Computed values

Within HSE, zinc zirconate (ZnZrO₃) [R3c] is found to have a theoretical direct band gap of 5.527 eV.